Computed values

compound, case, method, remark, result
clean Ge(100)-p(2×2) buckled-dimer surface after addition of 3.1 Cl atoms per nm², "recoil ejection of Cl from the surface, outermost Cl atom with 1 Cl-Ge bond to the surface, 4.041 eV recoil along the outward surface normal, 1.28 nm² cell, 0 K, single trajectory", r2SCAN molecular dynamics, -, kinetic energy of the chlorine atom's motion normal to the surface at 13.14 fs into the trajectory 3.05 eV; kinetic energy of the chlorine atom's motion normal to the surface at 25 fs into the trajectory 2.10 eV; kinetic energy of the chlorine atom's motion normal to the surface at 42.73 fs into the trajectory 1.22 eV; kinetic energy of the chlorine atom's motion normal to the surface at 65.66 fs into the trajectory 0.73 eV; kinetic energy of the chlorine atom's motion normal to the surface at 92.35 fs into the trajectory 0.52 eV
"reconstructed amorphous Al₂O₃ with OH, plus 3.6 HCl per nm²", "recoil ejection of Cl from the surface, kick along the outward normal to the Cl atom, which has no covalent bonds to the surface and is outermost, 1.11 nm² cell at 0 K, one trajectory after a recoil of 6.957 eV", r2SCAN molecular dynamics, a learned potential made the glass, kinetic energy of the chlorine atom's motion normal to the surface at 68.68 fs into the trajectory 3.08 eV; kinetic energy of the chlorine atom's motion normal to the surface at 82.18 fs into the trajectory 2.70 eV; kinetic energy of the chlorine atom's motion normal to the surface at 95.68 fs into the trajectory 2.43 eV